Computed values

r²SCAN+rVV10 gives TlAg2CdCl8 (No. 10) a separation of the two highest valence bands in the VBM spin channel of 0.04 eV.

r²SCAN+rVV10 gives Ba8RhAu2 (No. 12) a density of states at the Fermi energy of 0.86 per eV per atom.

r²SCAN+rVV10 shifted to the HSE06 gap predicts that FrI2F (No. 123) has an ordinary refractive index at 589 nm of 1.74 and a refractive index at 589 nm for light polarized along c of 2.75.

r²SCAN+rVV10 gives Cs3ErSc2Te6 (C2/m) an average QTAIM atomic volume of Cs of 38.7 Å³, an average QTAIM atomic volume of Er of 17.1 Å³, an average QTAIM atomic volume of Sc of 12.2 Å³ and an average QTAIM atomic volume of Te of 46.4 Å³.

r2SCAN meta-GGA predicts that K2NpF6 (Immm) has a ΔH_f of -3.66 eV/atom.

r²SCAN+rVV10 predicts that CsCu2IBrCl (No. 11) has a V_zz at the Br nucleus of -13.8 ×10²¹ V/m², an asymmetry parameter of the electric field gradient at Br of 0.35, a Br NQCC (absolute value) of 103 MHz, a highest nuclear quadrupole resonance frequency of bromine of 52.7 MHz, a V_zz at the Cl nucleus of 8.42 ×10²¹ V/m² and an asymmetry parameter of the electric field gradient at Cl of 0.86.

r2SCAN meta-GGA predicts that AuInGa2 (No. 11) has a plasma frequency ω_p of 6.88 eV, a Fermi-surface rms average of v_F of 10.5 ×10⁵ m/s, a product of resistivity and mean free path of 11.5 ×10⁻¹⁶ Ω m², a minimum plasma frequency of 5.77 eV, an ω_p,max of 7.68 eV and a ρ × λ (best axis) of 9.62 ×10⁻¹⁶ Ω m².

r²SCAN+rVV10 predicts that TaMo3Se2S6 (No. 25) has an energy width ΔE of the hyperbolic window of 0.11 eV and a mean imaginary part of the interband dielectric function from 800 to 2500 nm of 3.5.

r²SCAN+rVV10 gives Tl4OSe (P21/m) an average QTAIM atomic volume of Tl of 31.3 Å³, an average QTAIM atomic volume of O of 14.9 Å³ and an average QTAIM atomic volume of Se of 31.6 Å³.

r2SCAN meta-GGA predicts that body-centered tetragonal lithium nitridoborate has a linear pressure coefficient of E_g of 29.0 meV/GPa, a calculated hydrostatic deformation potential of the gap (dE_g/dlnV) of -2.03 eV, a calculated a_V (lowest direct gap) of -2.03 eV and a B of 70.0 GPa.

r2SCAN meta-GGA predicts that Li3Mg2PaSe6 (No. 12) has a hull distance of 0.0 meV/atom, a crystal binding energy relative to isolated atoms of 3.99 eV/atom, a crystal density of 5.00 g/cm^3 and a spin-orbit-corrected formation energy per atom of -1.525 eV/atom.

r2SCAN meta-GGA gives Y2Ni2Ga (No. 15) a second-order elastic constant C46 of 2.3 GPa.

r2SCAN meta-GGA gives Zr3VFe8 (R3m) an average QTAIM atomic volume of Zr of 14.2 Å³, an average QTAIM atomic volume of V of 13.0 Å³ and an average QTAIM atomic volume of Fe of 14.6 Å³.

r2SCAN meta-GGA predicts that La2MnRh3Sn4 (No. 115) has a lanthanum 5d density of states at the Fermi energy per eV per lanthanum atom of 0.70, a lanthanum 4f density of states at the Fermi energy per eV per lanthanum atom of 0.087, a manganese 3d density of states at the Fermi energy per eV per manganese atom of 0.41, a rhodium 4d density of states at the Fermi energy per eV per rhodium atom of 0.58, a tin 5s density of states at the Fermi energy per eV per tin atom of 0.029 and a tin 5p density of states at the Fermi energy per eV per tin atom of 0.43.

r2SCAN meta-GGA predicts that SrAu2Sn (No. 62) has a real permittivity ε′ at 633 nm of -6.0 and an absorptive part ε_2 of the complex permittivity for 633 nm light of 22.

r²SCAN+U gives Sr5Fe4WO15 (No. 12) a hole effective density of states (Nv) at room temperature of 6.4e+19 cm^-3, a separation of the two highest valence bands in the VBM spin channel of 0.12 eV and an energy separation between the spin-up and spin-down valence-band maxima of 0.33 eV.

r²SCAN shifted to the HSE06 gap gives Pb5Ge3O11 (P-6) a static index of refraction (electronic only) of 2.06, a high-frequency dielectric constant ε_∞ of 4.24, a RI at 589 nm of 2.13, a Δn (long-wavelength limit) of 0.013, an optical anisotropy Δn (589 nm) of 0.013 and a constringence of 21. As measured, Pb5Ge3O11 (P3) has a refractive index of 2.142 (mean index).

r2SCAN meta-GGA predicts that Sc2HfCo3 (No. 123) has a CIELAB lightness L* of 73, a redness (a*) of -2, a colour coordinate b* of -5 and a C*_ab of 5.

r2SCAN meta-GGA predicts that VRhGa (P63/mmc) has a number of electrons in occupied 4p states per Ga atom of 2.3 and an occupied Ga 4p band center relative to the Fermi level of -3.66 eV.

r²SCAN+rVV10 gives Tl2Bi2SnS6 (P-31m) a calculated lowest direct bandgap including spin-orbit interaction of 0.59 eV.

r2SCAN meta-GGA predicts that Fe4IrGa (No. 123) has a density of states at the Fermi energy of 0.46 per eV per atom.

r2SCAN meta-GGA predicts that Ba2Zn2P2O (No. 12) has an E_g (r2SCAN, no SOC) of 1.18 eV.

r2SCAN meta-GGA predicts that Ni15Ge4Si (P4/mmm) has a number of electrons in occupied 3p states per Si atom of 3.0 and an occupied Si 3p band center relative to the Fermi level of -5.11 eV.

HSE06 hybrid DFT predicts that Rb2MnZr2Se6 (No. 12) has a calculated VBM–CBM gap of 1.80 eV.

r2SCAN meta-GGA predicts that Sc5O (No. 15) has a distance between the nearest scandium and oxygen atoms of 2.17 angstrom.

r2SCAN meta-GGA predicts that CaCu3Rh4O12 (No. 204) has a reflectance at a wavelength of 450 nm of 29 %, a reflectance at a wavelength of 550 nm of 33 %, a reflectance at a wavelength of 633 nm of 34 % and a reflectance at a wavelength of 650 nm of 33 %.

r2SCAN meta-GGA gives TiPd4Zn2Sn (P4/mmm) a shear elastic modulus of 27.2 GPa, a Young's modulus (Y) of 77.1 GPa, a Poisson coefficient of 0.42, a crystal density of 9.78 g/cm^3, a B of 153 GPa and a universal anisotropy index A^U of 18.

r2SCAN meta-GGA gives BaB4O6F2 (Cc) a second-order elastic constant C46 of -0.3 GPa.

r2SCAN meta-GGA predicts that Zr6C2O3N (No. 12) (remark: metallic, and in good metals electrons carry most of the heat) has a Pugh's ratio B/G of 1.88, a longitudinal wave speed c_L of 7.21 km/s, a transverse acoustic velocity of 4.02 km/s, an average elastic wave velocity v_m of 4.48 km/s, a θ_D of 574 K and a minimum lattice thermal conductivity of 1.6 W/(m K).

r2SCAN meta-GGA predicts that Gd2NiRhB2N2 (No. 115) has a V/N of 12.2 Å3/atom.

r²SCAN+rVV10 predicts that PaOTe (No. 129) has a V_zz at the O nucleus of 0.23 ×10²¹ V/m², an asymmetry parameter of the electric field gradient at O of 0.00, an O NQCC (absolute value) of 0.144 MHz, a highest nuclear quadrupole resonance frequency of oxygen of 0.043 MHz, a V_zz at the Te nucleus of -1.92 ×10²¹ V/m² and an asymmetry parameter of the electric field gradient at Te of 0.00.

r2SCAN meta-GGA gives Ta2N (P-31m) a V_zz at the Ta nucleus of -8.65 ×10²¹ V/m², an asymmetry parameter of the electric field gradient at Ta of 0.17, a Ta NQCC (absolute value) of 663 MHz and a highest nuclear quadrupole resonance frequency of tantalum of 142 MHz.